Computed values

With G0W0@r2SCAN, we obtain for TlBaVO4 (Pnma) a theoretical G₀W₀ quasiparticle band gap of 5.49 eV. Calculations on ErNi3Al9 (R32) with r2SCAN yield an incompressibility of 115 GPa.